According to DFT-r2SCAN, DyCuSn in P63mc, No. 186 has a bare Drude plasma energy of 2.01 eV, a minimum unscreened ħω_p over polarizations of 1.34 eV, a position of the lowest plasmon resonance of 13.98 eV, a percentage of solar radiation absorbed by an opaque slab of 50 %, a fraction of daylight transmitted by a 10-nm-thick film of 17 % and an energy width ΔE of the hyperbolic window of 0.08 eV.
According to r2SCAN+rVV10, CaLa2N in R3m has a bare Drude plasma energy of 1.44 eV, a minimum unscreened ħω_p over polarizations of 1.32 eV, a position of the lowest plasmon resonance of 7.45 eV, a plasmonic figure of merit −ε′/ε″ at 633 nm of 0.44, a percentage of solar radiation absorbed by an opaque slab of 49 % and a fraction of daylight transmitted by a 10-nm-thick film of 53 %.
At the DFT-r2SCAN level, LaMoMnSi2 in I-4m2, No. 119 shows a bare Drude plasma energy of 1.75 eV, a minimum unscreened ħω_p over polarizations of 1.29 eV, a position of the lowest plasmon resonance of 15.73 eV, a percentage of solar radiation absorbed by an opaque slab of 48 %, a fraction of daylight transmitted by a 10-nm-thick film of 23 % and an energy width ΔE of the hyperbolic window of 0.00 eV.
At the DFT-r2SCAN level, Sr3PtCu in P21/m, No. 11 shows a bare Drude plasma energy of 3.03 eV, a minimum unscreened ħω_p over polarizations of 2.68 eV, a position of the lowest plasmon resonance of 7.04 eV, a plasmonic figure of merit −ε′/ε″ at 633 nm of 0.19, a percentage of solar radiation absorbed by an opaque slab of 48 % and a fraction of daylight transmitted by a 10-nm-thick film of 46 %.
According to DFT-r2SCAN, Pd2IrSe2 in Ibam, No. 72 has a bare Drude plasma energy of 3.22 eV, a position of the lowest plasmon resonance of 20.00 eV, a percentage of solar radiation absorbed by an opaque slab of 46 %, a fraction of daylight transmitted by a 10-nm-thick film of 23 %, an energy width ΔE of the hyperbolic window of 0.00 eV and a mean ε2 over 800–2500 nm (interband only, no Drude term) of 28.
At the DFT-r2SCAN level, Ba2Pd6SnGe in C2/m, No. 12 shows a bare Drude plasma energy of 3.39 eV, a minimum unscreened ħω_p over polarizations of 3.32 eV, a position of the lowest plasmon resonance of 10.21 eV, a percentage of solar radiation absorbed by an opaque slab of 47 %, a fraction of daylight transmitted by a 10-nm-thick film of 27 % and an energy width ΔE of the hyperbolic window of 0.00 eV.
According to DFT-r2SCAN, La5PdIn2 in Pbam, No. 55 has a bare Drude plasma energy of 1.91 eV, a minimum unscreened ħω_p over polarizations of 1.81 eV, a position of the lowest plasmon resonance of 11.28 eV, a plasmonic figure of merit −ε′/ε″ at 633 nm of 0.23, a percentage of solar radiation absorbed by an opaque slab of 41 % and a fraction of daylight transmitted by a 10-nm-thick film of 28 %.
At the DFT-r2SCAN level, Zr7Co2Au2 in Imm2, No. 44 shows a bare Drude plasma energy of 2.46 eV, a minimum unscreened ħω_p over polarizations of 1.51 eV, a position of the lowest plasmon resonance of 14.89 eV, a plasmonic figure of merit −ε′/ε″ at 633 nm of 0.14, a percentage of solar radiation absorbed by an opaque slab of 40 % and a fraction of daylight transmitted by a 10-nm-thick film of 23 %.
At the DFT-r2SCAN level, Sr2Pt4InAs3 in P-4m2, No. 115 shows a bare Drude plasma energy of 4.17 eV, a minimum unscreened ħω_p over polarizations of 3.06 eV, a position of the lowest plasmon resonance of 13.71 eV, a plasmonic figure of merit −ε′/ε″ at 633 nm of 0.21, a percentage of solar radiation absorbed by an opaque slab of 44 % and a fraction of daylight transmitted by a 10-nm-thick film of 39 %.
At the DFT-r2SCAN level, Nb2MoSn in P42/mmc, No. 131 shows a bare Drude plasma energy of 2.49 eV, a minimum unscreened ħω_p over polarizations of 2.41 eV, a position of the lowest plasmon resonance of 20.27 eV, a percentage of solar radiation absorbed by an opaque slab of 39 %, a fraction of daylight transmitted by a 10-nm-thick film of 16 % and an energy width ΔE of the hyperbolic window of 0.00 eV.
According to DFT-r2SCAN, Sc3TaRu4 in I4/mmm has a bare Drude plasma energy of 5.80 eV, a minimum unscreened ħω_p over polarizations of 5.59 eV, a position of the lowest plasmon resonance of 12.10 eV, a percentage of solar radiation absorbed by an opaque slab of 45 %, a fraction of daylight transmitted by a 10-nm-thick film of 23 % and an energy width ΔE of the hyperbolic window of 0.00 eV.
According to DFT-r2SCAN, Pt2Ag8Au in C2/m, No. 12 has a bare Drude plasma energy of 6.14 eV, a minimum unscreened ħω_p over polarizations of 6.02 eV, a plasmonic figure of merit −ε′/ε″ at 633 nm of 0.88, a percentage of solar radiation absorbed by an opaque slab of 28 %, a fraction of daylight transmitted by a 10-nm-thick film of 35 % and an energy width ΔE of the hyperbolic window of 0.00 eV.
According to DFT-r2SCAN, W2MoMnB4 in Pmm2, No. 25 has a bare Drude plasma energy of 4.84 eV, a minimum unscreened ħω_p over polarizations of 4.34 eV, a plasmonic figure of merit −ε′/ε″ at 633 nm of 0.04, a percentage of solar radiation absorbed by an opaque slab of 39 %, a fraction of daylight transmitted by a 10-nm-thick film of 20 % and an energy width ΔE of the hyperbolic window of 0.00 eV.
At the DFT-r2SCAN level, NbMnGa2 in P4/mmm, No. 123 shows a bare Drude plasma energy of 3.70 eV, a minimum unscreened ħω_p over polarizations of 3.44 eV, a position of the lowest plasmon resonance of 16.14 eV, a plasmonic figure of merit −ε′/ε″ at 633 nm of 0.06, a percentage of solar radiation absorbed by an opaque slab of 44 % and a fraction of daylight transmitted by a 10-nm-thick film of 26 %.
According to DFT-r2SCAN, Mg3Ni2Si4 in C2/m, No. 12 has a bare Drude plasma energy of 4.90 eV, a minimum unscreened ħω_p over polarizations of 3.27 eV, a position of the lowest plasmon resonance of 16.77 eV, a percentage of solar radiation absorbed by an opaque slab of 42 %, a fraction of daylight transmitted by a 10-nm-thick film of 26 % and an energy width ΔE of the hyperbolic window of 0.00 eV.
According to DFT-r2SCAN, Sr4Cu2Zn3 in C2/m, No. 12 has a bare Drude plasma energy of 3.28 eV, a minimum unscreened ħω_p over polarizations of 2.74 eV, a position of the lowest plasmon resonance of 9.55 eV, a plasmonic figure of merit −ε′/ε″ at 633 nm of 0.93, a percentage of solar radiation absorbed by an opaque slab of 34 % and a fraction of daylight transmitted by a 10-nm-thick film of 43 %.
According to DFT-r2SCAN, Ca3Ge2Si2 in C2/m has a bare Drude plasma energy of 2.72 eV, a minimum unscreened ħω_p over polarizations of 1.75 eV, a position of the lowest plasmon resonance of 13.78 eV, a percentage of solar radiation absorbed by an opaque slab of 54 %, a fraction of daylight transmitted by a 10-nm-thick film of 34 % and an energy width ΔE of the hyperbolic window of 0.29 eV.
At the DFT-r2SCAN level, TiTc4Al in Cmmm, No. 65 shows a bare Drude plasma energy of 3.43 eV, a minimum unscreened ħω_p over polarizations of 3.27 eV, a percentage of solar radiation absorbed by an opaque slab of 41 %, a fraction of daylight transmitted by a 10-nm-thick film of 10 %, an energy width ΔE of the hyperbolic window of 0.00 eV and a mean ε2 over 800–2500 nm (interband only, no Drude term) of 35.
At the DFT-r2SCAN level, Sc3C2Sb in P63/mmc, No. 194 shows a bare Drude plasma energy of 4.64 eV, a minimum unscreened ħω_p over polarizations of 0.67 eV, a position of the lowest plasmon resonance of 13.21 eV, a percentage of solar radiation absorbed by an opaque slab of 49 %, a fraction of daylight transmitted by a 10-nm-thick film of 32 % and an energy width ΔE of the hyperbolic window of 0.64 eV.
At the DFT-r2SCAN level, TiFe3 in Fm-3m, No. 225 shows a bare Drude plasma energy of 4.81 eV, a position of the lowest plasmon resonance of 9.50 eV, a percentage of solar radiation absorbed by an opaque slab of 42 %, a fraction of daylight transmitted by a 10-nm-thick film of 18 % and a mean ε2 over 800–2500 nm (interband only, no Drude term) of 33.
According to DFT-r2SCAN, La3NiGa8Al2 in Pmmm, No. 47 has a bare Drude plasma energy of 3.25 eV, a minimum unscreened ħω_p over polarizations of 1.92 eV, a position of the lowest plasmon resonance of 13.95 eV, a percentage of solar radiation absorbed by an opaque slab of 44 %, a fraction of daylight transmitted by a 10-nm-thick film of 20 % and an energy width ΔE of the hyperbolic window of 0.00 eV.
According to DFT-r2SCAN, La2Ga5Al3 in Ibam, No. 72 has a bare Drude plasma energy of 3.78 eV, a minimum unscreened ħω_p over polarizations of 2.92 eV, a position of the lowest plasmon resonance of 13.44 eV, a plasmonic figure of merit −ε′/ε″ at 633 nm of 0.21, a percentage of solar radiation absorbed by an opaque slab of 34 % and a fraction of daylight transmitted by a 10-nm-thick film of 16 %.
According to DFT-r2SCAN, Y4Ag3Ga in R-3m has a bare Drude plasma energy of 3.88 eV, a position of the lowest plasmon resonance of 11.83 eV, a plasmonic figure of merit −ε′/ε″ at 633 nm of 0.07, a percentage of solar radiation absorbed by an opaque slab of 46 %, a fraction of daylight transmitted by a 10-nm-thick film of 38 % and an energy width ΔE of the hyperbolic window of 0.00 eV.
At the DFT-r2SCAN level, SrPdCuZn2 in Imm2, No. 44 shows a bare Drude plasma energy of 5.57 eV, a minimum unscreened ħω_p over polarizations of 4.48 eV, a position of the lowest plasmon resonance of 10.70 eV, a plasmonic figure of merit −ε′/ε″ at 633 nm of 1.1, a percentage of solar radiation absorbed by an opaque slab of 29 % and a fraction of daylight transmitted by a 10-nm-thick film of 36 %.